[MS2] Hf2P (P-62m), +3% biaxial strain in the (0001) plane, other dimensions held: D(E) averaged from about 0.2 eV below to about 0.2 eV above EF = 0.835 states/eV per atom
[HSE06@PBE] Zn2Ga2O5 (P63/mmc): theoretical direct band gap = 3.019 eV
[LDA] ordered In0.25Ga0.75Te (P3m1): volume per atom = 30.4 Å³/atom
[rev-vdW-DF2] Sc2Ge2Se5 (P-3m1): E_f = -1.04 eV per atom
[r2SCAN] ordered W0.375Mo0.625 (C2), under biaxial strain of -2.4% in the (001) plane (remark: doubtful): E_strained − E_unstrained = 30.54 meV per atom
[PBE] Hf2Ta3C5 (R-3m), P = 3 GPa: unit-cell edge length a = 3.200 Å, lattice constant c = 39.21 Å, volumetric mass density = 13.75 g/cm^3, nearest-neighbor distance averaged over all atoms = 2.254 Å, shortest Ta–neighbor distance in the first coordination shell = 2.238 Å, maximum distance from Ta to its first-shell neighbors = 2.246 Å
[PET-OMat-S (machine-learned potential)] Ge2N2O (Cmc21), +1.6% biaxial strain in the (001) plane: E_strained − E_unstrained = 5.779 meV per atom, avg. in-plane stress (+ = tension) = 3.966 GPa
[PBEsol] 2H-SiC (P63mc), P = 15 GPa: theoretical bandgap energy = 2.01 eV; vs lab value: SiC (2H, P63mc) at ambient pressure: band gap = 3.3 eV
[PBE] Ta2Sb (P63/mmc): volumetric mass density = 13.89 g/cm^3, nearest-neighbor distance averaged over all atoms = 2.813 Å, unit-cell edge length a = 4.849 Å, lattice constant c = 5.680 Å, average distance from the Sb site to its 11 nearest neighbors = 2.992 Å
[SevenNet-l3i5 (machine-learned potential)] pyrite-type RuS2: minimum optical phonon frequency ω_min at the Γ point (imaginary modes negative) = 125.4 cm^-1
[PBE+D3(BJ)] W2S3Se (P3m1), at 1.5 GPa: volume per atom = 17.5 Å³/atom
[PET-OMat-S+D3(BJ) (machine-learned potential)] ordered WSe1.5Te0.5 (Pmn21): volume per atom = 21.3 Å³/atom
[LDA] BAl3N4 (Cm): theoretical bandgap energy = 4.21 eV
[PET-MAD-S 1.6 (machine-learned potential)] GeSc2Te4 (R-3m): volume per atom = 32.5 Å³/atom
[PBE+D3(BJ)] ordered In0.5Ga0.5S0.25Se0.75, 2D sheet (remark: doubtful): E_vac − E_VBM = 6.11 eV
[GW (G0W0 from PBE)] ordered GeS0.5Se0.25Te0.25 (Pm): theoretical direct band gap = 1.033 eV
[PBEsol] ordered Na0.5Li0.5FeP (P4mm), under biaxial strain of +0.5% in the (001) plane: out-of-plane strain normal to (001) = -0.558 %
[AM05] Ta2Ga (P63/mmc): theoretical bandgap energy = 0.00 eV
[PBE] NiAl3 (R-3m), (0001) biaxial strain, ε∥ = +1.5%, ε⊥ = 0: theoretical bandgap energy = 0.00 eV; vs lab value: unstrained NiAl3 (Pnma): band gap = 0 eV (metallic, no gap)
[PBE] CeNi2SiGe (I4mm), shear strain of +2.25% between the [001] and [110] directions: nearest-neighbor distance averaged over all atoms = 2.480 Å, shortest Ni–neighbor distance in the first coordination shell = 2.313 Å, maximum distance from Ni to its first-shell neighbors = 2.400 Å
[PET-OMAD-S (machine-learned potential)] ordered In0.75Ga0.25Te (I422): E_f = -0.22 eV per atom
[PBEsol] BaTiO3 (Amm2), +3% uniaxial strain parallel to [010]: effective mass of electrons = 0.79 m_0; vs lab value: unstrained BaTiO3 (phase not stated): electron mass = 10 m_e (smallest effective mass, slightly oxygen-deficient)
[PBE] ordered Hf0.4Zr0.6Se2 (I4/mmm): volumetric mass density = 6.617 g/cm^3, nearest-neighbor distance averaged over all atoms = 2.845 Å, unit-cell edge length a = 4.655 Å, lattice constant c = 32.90 Å, average distance from the Se site to its 4 nearest neighbors = 2.850 Å
[PW91] YCd3 (Fm-3m): bulk modulus B0 = 59 GPa